Simulation summary

r2SCAN+U run on Cu₂Sr₄O₇ (space group C2/m) (remark: the magnetic order is undecided) finished: net magnetization = 0.04 Bohr magnetons per atom
DFT (r2SCAN) run on V₇In₈CoO₃₂ (space group Fmm2) (remark: the magnetic order is undecided) finished: net magnetization = 0.08 Bohr magnetons per atom